Simulation summary

At the r2SCAN meta-GGA level, the (210) surface of CoWB (Pnma, no. 62) shows an adsorption energy of whole H2O in r2SCAN of -1.06 eV.